First-principles data

Br on Ge's site in GeSi3 (P-4m2) (an ordered alloy) was studied in HSE, where its nearest-neighbour Br–Si distance, charge state +2 equals 2.57 Å, its bromine displacement from the lattice site in the +2 charge state equals 0.15 Å, its nearest-neighbour Br–Si distance, charge state +1 equals 2.57 Å, its bromine displacement from the lattice site in the +1 charge state equals 0.17 Å, its nearest-neighbour Br–Si distance, charge state 0 equals 2.54 Å and its bromine displacement from the lattice site in the 0 charge state equals 0.48 Å.